{"compound": "ErAgSn", "space_group": "P6_3mc, #186", "method": "r²SCAN", "density of states at the Fermi level with spin-orbit coupling [per eV per atom]": 0.12}
{"compound": "Ca4SnSb", "space_group": "P4/mmm", "method": "r²SCAN", "density of states at the Fermi level with spin-orbit coupling [per eV per atom]": 0.50}
{"compound": "Ca2LaNi8Pt", "space_group": "R-3m", "method": "r²SCAN", "density of states at the Fermi level with spin-orbit coupling [per eV per atom]": 0.62, "cohesive energy with SOC [eV/atom]": 4.46}
{"compound": "Sr2PtAgIn4", "space_group": "Amm2", "method": "r²SCAN", "density of states at the Fermi level with spin-orbit coupling [per eV per atom]": 0.38}
{"compound": "ScNi8Au3", "space_group": "R3m, #160", "method": "r²SCAN", "density of states at the Fermi level with spin-orbit coupling [per eV per atom]": 0.68}
{"compound": "La5SnBi4", "space_group": "I4/m", "method": "r2SCAN+rVV10", "density of states at the Fermi level with spin-orbit coupling [per eV per atom]": 0.40}
{"compound": "Y6CTe3S2", "space_group": "C2/m, #12", "method": "r²SCAN", "density of states at the Fermi level with spin-orbit coupling [per eV per atom]": 0.40}
{"compound": "BaMgPt2Sn", "space_group": "I-4m2, #119", "method": "r²SCAN", "density of states at the Fermi level with spin-orbit coupling [per eV per atom]": 0.50}
{"compound": "Ti8RhBi2", "space_group": "C2/m", "method": "r²SCAN", "density of states at the Fermi level with spin-orbit coupling [per eV per atom]": 0.73}
{"compound": "Sc3Ir", "space_group": "Cmcm, #63", "method": "r²SCAN", "density of states at the Fermi level with spin-orbit coupling [per eV per atom]": 0.95, "cohesive energy with SOC [eV/atom]": 5.23}
{"compound": "MgNi2Sb", "space_group": "Fm-3m, #225", "method": "r²SCAN", "density of states at the Fermi level with spin-orbit coupling [per eV per atom]": 0.39}
{"compound": "La3Bi2Te", "space_group": "Immm, #71", "method": "r2SCAN+rVV10", "density of states at the Fermi level with spin-orbit coupling [per eV per atom]": 0.37}
{"compound": "TaVMoRu", "space_group": "P4mm", "method": "r²SCAN", "density of states at the Fermi level with spin-orbit coupling [per eV per atom]": 0.33}
{"compound": "Y6SbP2Se3", "space_group": "C2/m, #12", "method": "r²SCAN", "density of states at the Fermi level with spin-orbit coupling [per eV per atom]": 0.31}
{"compound": "Ba2Pd6SbTe", "space_group": "C2/m, #12", "method": "r²SCAN", "density of states at the Fermi level with spin-orbit coupling [per eV per atom]": 0.33}
{"compound": "TaWSi4", "space_group": "C2/m, #12", "method": "r²SCAN", "density of states at the Fermi level with spin-orbit coupling [per eV per atom]": 0.23, "cohesive energy with SOC [eV/atom]": 5.95}